tetragonal Pb3S2Se (No. 139); HSE06@PBE; calculated smallest direct gap: 0.528 eV